Relaxed structures from a DFT study of the aqueous cleavage of the Si-N bond of SiF3-NHSiH3 (a cluster model of silicon nitride) by acid hydrolysis with H3O⁺; 3 further explicit waters

They can include metastable forms and fragments. Learned potentials proposed many of the starting structures.

The products' complex (3 F, 13 H, 1 N, 4 O and 2 Si atoms, charge +1, singlet), relaxed in B3LYP-D4 in a continuum of water:
23
pbc="F F F"
F -1.558 -2.386 1.094
Si -1.271 -0.737 1.014
F -1.035 0.915 0.788
F -2.706 -0.437 1.724
N 1.797 1.101 0.538
Si 1.303 2.728 1.245
O -1.278 -3.044 -2.025
O 0.14 -0.81 1.886
O -1.188 -0.892 -0.71
O 0.294 0.803 -1.96
H 1.441 0.988 -0.434
H 0.746 2.454 2.579
H 2.557 3.502 1.318
H 0.342 3.326 0.305
H 1.385 0.315 1.087
H -2.162 -3.447 -2.011
H -0.684 -3.727 -1.673
H 0.412 -1.691 2.185
H 0.693 0.44 -2.769
H -0.127 1.637 -2.229
H -1.234 -1.803 -1.207
H -0.68 -0.195 -1.258
H 2.815 0.962 0.513

An intermediate (3 F, 13 H, 1 N, 4 O and 2 Si atoms, charge +1, singlet), relaxed in B3LYP-D4 in a continuum of water:
23
pbc="F F F"
F -2.681 0.044 -0.771
Si -1.421 0.08 0.333
F -0.127 0.148 1.42
F -2.463 -0.315 1.579
N -1.032 -1.771 0.01
Si 0.26 -2.188 -1.201
O 1.955 1.557 -0.799
O -1.847 1.907 0.743
O -0.353 0.672 -0.909
O 2.578 0.582 1.45
H -0.794 -2.2 0.915
H 1.515 -1.563 -0.753
H -0.198 -1.72 -2.52
H 0.371 -3.663 -1.178
H 2.48 1.157 -1.515
H -1.91 -2.233 -0.262
H 2.325 1.203 0.105
H -2.171 2.093 1.643
H -1.167 2.571 0.532
H 0.955 1.18 -0.864
H -0.782 0.881 -1.751
H 1.652 0.353 1.672
H 2.857 1.227 2.121
